1. CaMgSe2 (P4/mmm): r2SCAN rms displacement at 298 K (Ca, c) 0.093 Å, rms displacement at 298 K (Ca, perpendicular to c) 0.090 Å, rms displacement at 298 K (Mg, c) 0.136 Å, rms displacement at 298 K (Mg, perpendicular to c) 0.140 Å, rms displacement at 298 K (Se, c) 0.108 Å, rms displacement at 298 K (Se, perpendicular to c) 0.103 Å
2. BaLa2(TeO6)(O2) (P-1): r2SCAN rms displacement at 298 K (Ba, a) 0.141 Å, rms displacement at 298 K (Ba, b) 0.138 Å, rms displacement at 298 K (Ba, c) 0.087 Å, rms displacement at 298 K (La, a) 0.089 Å, rms displacement at 298 K (La, b) 0.077 Å, rms displacement at 298 K (La, c) 0.080 Å
3. MnMgP4O12 (#15): r²SCAN+U rms displacement at 298 K (Mg, a) 0.085 Å, rms displacement at 298 K (Mg, b) 0.079 Å, rms displacement at 298 K (Mg, c) 0.086 Å, rms displacement at 298 K (Mn, a) 0.084 Å, rms displacement at 298 K (Mn, b) 0.086 Å, rms displacement at 298 K (Mn, c) 0.079 Å
4. Ag3Gd2CsSe5 (#63): r²SCAN+rVV10 rms displacement at 298 K (Cs, a) 0.135 Å, rms displacement at 298 K (Cs, b) 0.126 Å, rms displacement at 298 K (Cs, c) 0.130 Å, rms displacement at 298 K (Ag, a) 0.135 Å, rms displacement at 298 K (Ag, b) 0.130 Å, rms displacement at 298 K (Ag, c) 0.142 Å
5. Zn3Sn2O7 (Cmc21): r2SCAN rms displacement at 298 K (Zn, a) 0.086 Å, rms displacement at 298 K (Zn, b) 0.080 Å, rms displacement at 298 K (Zn, c) 0.080 Å, rms displacement at 298 K (Sn, a) 0.060 Å, rms displacement at 298 K (Sn, b) 0.057 Å, rms displacement at 298 K (Sn, c) 0.057 Å
6. ErTaO4 (C2/c): r2SCAN rms displacement at 298 K (Er, a) 0.061 Å, rms displacement at 298 K (Er, b) 0.062 Å, rms displacement at 298 K (Er, c) 0.063 Å, rms displacement at 298 K (Ta, a) 0.056 Å, rms displacement at 298 K (Ta, b) 0.061 Å, rms displacement at 298 K (Ta, c) 0.052 Å
7. ErO(OH) (P21/m): r2SCAN rms displacement at 298 K (Er, a) 0.066 Å, rms displacement at 298 K (Er, b) 0.060 Å, rms displacement at 298 K (Er, c) 0.062 Å, rms displacement at 298 K (O, a) 0.076 Å, rms displacement at 298 K (O, b) 0.088 Å, rms displacement at 298 K (O, c) 0.078 Å
8. hexagonal rubidium zinc fluoride: r2SCAN rms displacement at 298 K (Rb, c) 0.118 Å, rms displacement at 298 K (Rb, perpendicular to c) 0.109 Å, rms displacement at 298 K (Zn, c) 0.081 Å, rms displacement at 298 K (Zn, perpendicular to c) 0.086 Å, rms displacement at 298 K (F, c) 0.115 Å, rms displacement at 298 K (F, perpendicular to c) 0.115 Å